First-principles data

When Lu₅YO₉ (P31m, trigonal) is calculated with r2SCAN0, the calculated direct band gap is 6.848 eV.
We ran GW (G0W0 from r2SCAN) on chalcostibite CuSbS2 (Pnma) (+0.5% uniaxial strain along [001]) and found that its calculated direct band gap is 1.178 eV. In experiments on unstrained CuSbS2 (Pnma), the smallest direct gap is 1.6 eV (300 K, optical absorption).